{"compound": "reaction CCHCHCHC* → CHCHCHC* + C* on Ni/Si-terminated NiSi(010) (axes b < a < c)", "method": "harmonic transition-state theory on RPBE//rev-vdW-DF2", "remark": "the surface itself rearranges", "log10 of the forward rate constant in s⁻¹ (200 °C)": -2.2, "log10 of the forward rate constant in s⁻¹ (300 °C)": 0.5, "log10 of the forward rate constant in s⁻¹ (400 °C)": 2.5, "log10 of the backward rate constant in s⁻¹ (300 °C, per site at unit coverages)": -1.6}
{"compound": "bare Ru(0001)", "system": "surface Ru atom (bonded to 9 Ru, and to O and C of the adsorbate; level with the adsorbate-free surface's top heavy atom; one of 3 alike) beside intact adsorbed W(CO)6, coverage 0.99 per nm²", "method": "r2SCAN ΔSCF on r2SCAN+rVV10 geometries", "remark": "its lab check passed, but had no case like this; at best metastable, as a reacted form is lower", "core-level Ru 3d5/2 binding energy (from the Fermi level, calibrated to one measured line) [eV]": 279.87, "core-level Ru 3d5/2 binding-energy shift (relative to the substrate's own line) [eV]": -0.12, "initial-state part of the Ru 3d5/2 shift (relative to the substrate's own line) [eV]": -0.09, "final-state (screening) part of the Ru 3d5/2 shift (relative to the substrate's own line) [eV]": -0.03}
{"compound": "gas-phase reaction GeH3(NMe2) → GeH2 + HNMe2", "method": "transition-state theory on r2SCAN-D4//PBE0-D3(BJ)", "remark": "not checked against measurements", "log10 of the high-pressure rate constant in s⁻¹ (200 °C)": -8.6, "log10 of the high-pressure rate constant in s⁻¹ (300 °C)": -4.8, "log10 of the high-pressure rate constant in s⁻¹ (400 °C)": -2.1}
{"compound": "otherwise clean AlAs(110)", "system": "reaction C2H5* → H* + C2H4(g) (β-hydride elimination; the group's β H atom goes to a surface As atom that is bonded to its site) at two bonded surface atoms (Al-C2H5 and bare As), 1.36 nm² cell", "method": "r2SCAN+rVV10", "remark": "not checked against measurements", "reaction energy (to the separated products) [eV]": 1.78, "reaction energy (to the adsorbed products, before desorption) [eV]": 0.94, "desorption energy of the gaseous product [eV]": 0.84}
{"compound": "diamond cubic Si", "space_group": "Fd-3m", "system": "C on Si's site next to Sb on Si's site, charge 0, spin 1/2, about C3v symmetry, nucleus: Si with 4 Si at 2.34 to 2.36 Å, 6.38 Å from the atom with the most spin, mean of 3 alike", "method": "PBEsol on HSE06 geometries", "remark": "the isotropic part lacks core polarization", "isotropic ²⁹Si hyperfine coupling a [MHz]": -7.01, "axial ²⁹Si hyperfine coupling b (A∥ = a + 2b) [MHz]": -0.78}
{"compound": "Si in place of one Mo atom in the top plane of the Mo(111) surface", "method": "RPBE on rescaled rev-vdW-DF2 geometries", "remark": "the same calculation in rev-vdW-DF2 missed its lab check on pure metals", "substitution energy (Si taken from solid Si, Mo returned to solid Mo) [eV]": -1.52, "segregation energy (from the like site 5.2 Å deep, negative if this site is favored) [eV]": -1.44}
{"compound": "TaO(OH)₃(g) dissociating to TaO(OH)₂(g) and OH(g)", "method": "B2GP-PLYP-D3(BJ)//ωB97X-D3(BJ)", "remark": "not checked against measurements", "bond dissociation energy at 0 K [eV]": 5.53}
{"compound": "Si(nPr)Cl3 adsorbed on TiN(111), with a full layer of O in the places of the next N, and H on one O in three", "system": "coverage 1.08 per nm², intact", "method": "r2SCAN+rVV10", "remark": "an idealized termination", "deformation energy of the surface [eV]": 0.01, "deformation energy of the adsorbate [eV]": 0.02, "interaction energy of the deformed adsorbate and surface [eV]": -0.77, "nonlocal dispersion term of the adsorption energy [eV]": -0.50}
{"compound": "2L In₂S₃ (α-In₂Se₃ type, fourfold sides outward, AbBcA BaCcB)", "system": "site letters run upward through the stack, cations lowercase and anions uppercase", "method": "DFT (LDA)", "remark": "not checked against measurements; a layer's own planes slip at some shifts, so it may keep its form only by symmetry", "valence band maximum relative to the vacuum above [eV]": -5.473, "conduction band minimum relative to the vacuum above [eV]": -4.608}
{"compound": "IrF6 adsorbed on Al/Ir-terminated IrAl(110)", "method": "RPBE//rev-vdW-DF2", "remark": "the same calculation in rev-vdW-DF2 missed its lab check; the surface itself rearranges; some starts fell apart, so it may be short-lived", "adsorption energy (negative if bound) [eV]": -2.59, "formation energy (against Ir(s), HF(g) and H2(g)) [eV]": 3.37}
{"compound": "two-atom system of uncharged Pb and Bi in free space", "system": "lowest-lying state found, rV(r)/(Z_1Z_2) in atomic units", "method": "scalar-relativistic r2SCAN", "remark": "not checked against measurements; lacks spin-orbit coupling, which matters here", "screening function (1.2 Å apart)": 0.00230, "screening function (1.3 Å apart)": 0.00162, "screening function (1.4 Å apart)": 0.00114, "screening function (1.5 Å apart)": 0.000803, "screening function (1.6 Å apart)": 0.000560, "screening function (1.8 Å apart)": 0.000257}
{"compound": "dissociation of adsorbed HfHCl into adsorbed HfCl and H on the Hf/N-terminated HfN(100) surface", "method": "harmonic transition-state theory on RPBE//rev-vdW-DF2", "log10 of the forward rate constant in s⁻¹ (200 °C)": -0.8, "log10 of the forward rate constant in s⁻¹ (300 °C)": 1.7, "log10 of the forward rate constant in s⁻¹ (400 °C)": 3.4}
{"compound": "zinc-blende AlP", "space_group": "F4̄3m", "system": "point defect Wᵢ", "method": "DD-RSH-CAM", "remark": "a lower state may be missing; this method missed its lab check", "lowest stable charge [e]": 0.00}
{"compound": "Al", "space_group": "Fm3̄m", "method": "DFT-PBEsol", "lattice constant a [Å]": 4.016, "measured": "a = 4.05 Å"}
{"compound": "indium gallium oxide (amorphous, 1 In per 2 Ga)", "system": "14 O atoms (those within 4 Å of the defect) at an O vacancy holding one H (charge -1; as H on metal; the missing O was bonded to 4 Ga; nearest metals Ga at 1.7 Å, Ga at 2.0 Å, Ga at 2.2 Å, Ga at 2.2 Å and Ga at 3.3 Å)", "method": "DFT-r2SCAN", "remark": "not checked against measurements; a learned potential made the glass; it may ionize in a larger cell; metals trap two of the electrons, and in HSE06 such forms are almost never as stable as charge +1; without the cell's charged background, about 0.2 eV higher per unit of positive charge", "mean initial-state O 1s binding-energy shift (relative to the same atoms without the defect) [eV]": 0.18}
{"compound": "gas-phase reaction Si(CH3)3(NHSi(CH3)3) + cyclo[NHSiH2NHSiH2] → Si(CH3)3(cyclo[NSiH2NHSiH2]) + Si(CH3)3(NH2)", "system": "second reactant: a molecular model of a silazane ring of two Si; surface modeled: silicon nitride", "method": "ωB97M-V//ωB97X-D3(BJ)", "remark": "not checked against measurements; a structure keeps a stray imaginary mode", "activation enthalpy at 298 K (from separated reactants, singlet path) [kJ/mol]": 140.7}
{"compound": "one adsorbed Ru atom on the bare (100) surface of TaC", "method": "transition-state theory on r2SCAN+rVV10", "remark": "this method missed its lab check on barriers", "rate per path of hopping in the easiest direction (25 °C) [s⁻¹]": 9e+08, "rate per path of hopping in the easiest direction (100 °C) [s⁻¹]": 3.2e+09, "rate per path of hopping in the easiest direction (250 °C) [s⁻¹]": 1.3e+10}
{"compound": "bare (001) face of GaAs with the β-type centered (4×4) reconstruction", "system": "neutral Sb atom on As's site, 1.28 nm² supercell", "method": "RPBE//r2SCAN+rVV10", "remark": "r2SCAN+rVV10 missed its lab check", "segregation energy from the eighth atomic layer to the top atomic layer (negative if favourable) [eV]": -0.77, "segregation energy from the eighth atomic layer to the second atomic layer (a fourfold site next to two anions) (negative if favourable) [eV]": -0.36, "segregation energy from the eighth atomic layer to the second atomic layer (a threefold site next to one anion) (negative if favourable) [eV]": -0.46, "segregation energy from the eighth atomic layer to the fourth atomic layer (negative if favourable) [eV]": -0.17, "segregation energy from the eighth atomic layer to the sixth atomic layer (negative if favourable) [eV]": 0.02}
{"compound": "monoclinic O₂Zr", "system": "point defect V_O, O site with Zr coordination number 3 and average bond distance 2.09 Å, supercell moment 0 μB for charge +2, 1 μB for charge +1", "method": "DFT-HSE06", "remark": "the host also self-traps holes; such energies were too low in their lab check", "vertical emission energy if radiative (hole capture at charge +1) [eV]": 2.55, "vertical photoionization energy (hole release from charge +2) [eV]": 4.80}
{"compound": "InGaZnO₄ with an amorphous structure", "system": "In atom (bonded to 5 O at 2.03 to 2.54 Å), defect-free, melt-quenched sample 5", "method": "r2SCAN with semicore states", "remark": "such values missed their lab check, which had only other elements; a learned potential made the glass", "quadrupole coupling C_Q of ¹¹⁵In [MHz]": 199}
{"compound": "formerly bare AlN(101̄0) after exchanging 2.2 N per nm² for Cl at 3 Cl per N", "system": "removal of one surface atom as AlCl3(g), 0.93 nm² supercell", "method": "rev-vdW-DF2//r2SCAN+rVV10", "remark": "not checked against measurements; an upper bound", "removal energy (at the easiest site found, with any ligands taken from the surface) [eV]": 5.42}
{"compound": "gas-phase ion-pair production with cation rearrangement (e⁻ + AlCl₂(NSi₂H₆) → AlCl₂⁻ + NSi₂H₆⁺ + e⁻)", "method": "CCSD(T)//ωB97X-D3(BJ)", "remark": "not checked against measurements", "thermochemical threshold energy at 0 K [eV]": 8.30}
{"compound": "amorphous Al2O3 with 7.2 OH per nm²", "system": "reaction O-H* + MoCl5 → O-MoCl4* + HCl at a full inhibitor layer of CF3C2H4SH (bound by CF3C2H4SH + OH* → C3H4SF3* + H2O; 2.7 per nm²), 1.11 nm² cell, gas at 10 Pa", "method": "transition-state theory on r2SCAN+rVV10", "remark": "not checked against measurements; an unconfirmed saddle; one patch of a glass that a learned potential made; other bonds change too; the slab has a lower form; with estimated vibrations", "log10 of the prefactor of the reaction from the adsorbed state in s⁻¹ (400 °C)": 13.2, "log10 of the rate constant of the reaction from the adsorbed state in s⁻¹ (400 °C)": -2.2}
{"compound": "HfO₂ (Pca2₁) doped with Si at 6.25% of the cation sublattice", "system": "biaxially strained (0%) (001) film, single Hf₃₀Si₂O₆₄ SQS, coherent polarization reversal through the tetragonal structure", "method": "r2SCAN+rVV10", "remark": "the tetragonal structure is distorted", "mean travel of the anions relative to the cations [Å]": 0.447, "effective charge of an anion over its travel [e]": -1.91}